Simulation summary

Calculations on Au<sub>2</sub>AlSn (No. 11) with r2SCAN yield a R at λ = 450 nm of 72 %, a R at λ = 550 nm of 74 %, a R at λ = 633 nm of 74 % and a R at λ = 650 nm of 74 %.
Calculations on La<sub>4</sub>PdAl (No. 11) with r2SCAN yield a R at λ = 450 nm of 56 %, a R at λ = 550 nm of 64 %, a R at λ = 633 nm of 65 % and a R at λ = 650 nm of 65 %.
Calculations on NiAuGa<sub>4</sub> (No. 123) with r2SCAN yield a R at λ = 450 nm of 60 %, a R at λ = 550 nm of 53 %, a R at λ = 633 nm of 56 % and a R at λ = 650 nm of 58 %.
Calculations on Cr<sub>2</sub>Ni<sub>3</sub>Rh<sub>3</sub> (No. 47) with r2SCAN yield a R at λ = 450 nm of 71 %, a R at λ = 550 nm of 70 %, a R at λ = 633 nm of 67 % and a R at λ = 650 nm of 66 %.
With r2SCAN, we obtain for La5RuGa2 (Pbam) a R at λ = 450 nm of 54 %, a R at λ = 550 nm of 56 %, a R at λ = 633 nm of 57 % and a R at λ = 650 nm of 57 %.
With r2SCAN+U, we obtain for Na<sub>3</sub>Mn<sub>4</sub>F<sub>12</sub> (No. 204) a R at λ = 450 nm of 2 %, a R at λ = 550 nm of 1 %, a R at λ = 633 nm of 0.0 % and a R at λ = 650 nm of 0.0 %.
Calculations on LaPtAl<sub>5</sub> (No. 123) with r2SCAN yield a R at λ = 450 nm of 53 %, a R at λ = 550 nm of 51 %, a R at λ = 633 nm of 51 % and a R at λ = 650 nm of 51 %.
Calculations on MgHf<sub>2</sub>C (No. 194) with r2SCAN yield a R at λ = 450 nm of 36 %, a R at λ = 550 nm of 48 %, a R at λ = 633 nm of 51 % and a R at λ = 650 nm of 54 %.
With r2SCAN, we obtain for MoIr5Ga4 (P4/mmm) a R at λ = 450 nm of 49 %, a R at λ = 550 nm of 50 %, a R at λ = 633 nm of 58 % and a R at λ = 650 nm of 58 %.
With r2SCAN+rVV10, we obtain for AgNbTe<sub>2</sub> (No. 8) a R at λ = 450 nm of 41 %, a R at λ = 550 nm of 39 %, a R at λ = 633 nm of 39 % and a R at λ = 650 nm of 40 %.
Calculations on LaScAu<sub>2</sub>Ga<sub>2</sub> (No. 164) with r2SCAN yield a R at λ = 450 nm of 51 %, a R at λ = 550 nm of 49 %, a R at λ = 633 nm of 49 % and a R at λ = 650 nm of 48 %.
With r2SCAN, we obtain for Hf<sub>2</sub>Ta<sub>2</sub>C<sub>3</sub> (No. 12) a R at λ = 450 nm of 44 %, a R at λ = 550 nm of 47 %, a R at λ = 633 nm of 47 % and a R at λ = 650 nm of 48 %.
With r2SCAN, we obtain for ZrPtSi (Pnma) a R at λ = 450 nm of 47 %, a R at λ = 550 nm of 49 %, a R at λ = 633 nm of 55 % and a R at λ = 650 nm of 55 %.
With r2SCAN, we obtain for HfZrSnN (P-6m2) a R at λ = 450 nm of 57 %, a R at λ = 550 nm of 54 %, a R at λ = 633 nm of 51 % and a R at λ = 650 nm of 51 %.
Calculations on YbNiGa<sub>2</sub> (No. 63) with r2SCAN yield a R at λ = 450 nm of 47 %, a R at λ = 550 nm of 52 %, a R at λ = 633 nm of 54 % and a R at λ = 650 nm of 55 %.
With r2SCAN, we obtain for Ag<sub>3</sub>Au<sub>7</sub>Sn<sub>2</sub> (No. 10) a R at λ = 450 nm of 65 %, a R at λ = 550 nm of 78 %, a R at λ = 633 nm of 82 % and a R at λ = 650 nm of 83 %.
With r2SCAN, we obtain for La<sub>4</sub>PtGa<sub>12</sub> (No. 229) a R at λ = 450 nm of 64 %, a R at λ = 550 nm of 69 %, a R at λ = 633 nm of 67 % and a R at λ = 650 nm of 66 %.
With r2SCAN, we obtain for Ba2NiZn6 (P-3m1) a R at λ = 450 nm of 57 %, a R at λ = 550 nm of 55 %, a R at λ = 633 nm of 59 % and a R at λ = 650 nm of 60 %.
With r2SCAN, we obtain for Ca2In17 (R-3m) a R at λ = 450 nm of 79 %, a R at λ = 550 nm of 82 %, a R at λ = 633 nm of 82 % and a R at λ = 650 nm of 82 %.
Calculations on RhB (No. 62) with r2SCAN yield a R at λ = 450 nm of 54 %, a R at λ = 550 nm of 56 %, a R at λ = 633 nm of 57 % and a R at λ = 650 nm of 58 %.
Calculations on Sr2Mg6Zn (C2/m) with r2SCAN yield a R at λ = 450 nm of 69 %, a R at λ = 550 nm of 72 %, a R at λ = 633 nm of 76 % and a R at λ = 650 nm of 76 %.
Calculations on Ba<sub>2</sub>PtSn (No. 11) with r2SCAN yield a R at λ = 450 nm of 38 %, a R at λ = 550 nm of 39 %, a R at λ = 633 nm of 39 % and a R at λ = 650 nm of 41 %.
With r2SCAN, we obtain for SrNiGe (No. 62) a R at λ = 450 nm of 37 %, a R at λ = 550 nm of 44 %, a R at λ = 633 nm of 47 % and a R at λ = 650 nm of 47 %.
With r2SCAN, we obtain for MgAg2Al (Fm-3m) a R at λ = 450 nm of 70 %, a R at λ = 550 nm of 63 %, a R at λ = 633 nm of 57 % and a R at λ = 650 nm of 55 %.
Calculations on Sc<sub>2</sub>Mg<sub>2</sub>Hf<sub>3</sub> (No. 65) with r2SCAN yield a R at λ = 450 nm of 53 %, a R at λ = 550 nm of 59 %, a R at λ = 633 nm of 66 % and a R at λ = 650 nm of 66 %.
Calculations on La<sub>6</sub>GeS<sub>5</sub> (No. 12) with r2SCAN+rVV10 yield a R at λ = 450 nm of 21 %, a R at λ = 550 nm of 24 %, a R at λ = 633 nm of 30 % and a R at λ = 650 nm of 30 %.
With r2SCAN, we obtain for NbSi (Pnma) a R at λ = 450 nm of 45 %, a R at λ = 550 nm of 49 %, a R at λ = 633 nm of 56 % and a R at λ = 650 nm of 56 %.
With r2SCAN, we obtain for MnNi<sub>4</sub>Pt (No. 65) a R at λ = 450 nm of 57 %, a R at λ = 550 nm of 63 %, a R at λ = 633 nm of 66 % and a R at λ = 650 nm of 66 %.
Calculations on UScTc<sub>2</sub> (No. 123) with r2SCAN yield a R at λ = 450 nm of 57 %, a R at λ = 550 nm of 64 %, a R at λ = 633 nm of 61 % and a R at λ = 650 nm of 60 %.
With r2SCAN, we obtain for Dy5S7 (C2/m) a R at λ = 450 nm of 19 %, a R at λ = 550 nm of 15 %, a R at λ = 633 nm of 14 % and a R at λ = 650 nm of 14 %.
With r2SCAN, we obtain for Sr<sub>3</sub>Mg<sub>2</sub>Ag<sub>4</sub> (No. 12) a R at λ = 450 nm of 70 %, a R at λ = 550 nm of 75 %, a R at λ = 633 nm of 74 % and a R at λ = 650 nm of 74 %.
Calculations on Zr<sub>6</sub>CoNi (No. 139) with r2SCAN yield a R at λ = 450 nm of 53 %, a R at λ = 550 nm of 58 %, a R at λ = 633 nm of 63 % and a R at λ = 650 nm of 64 %.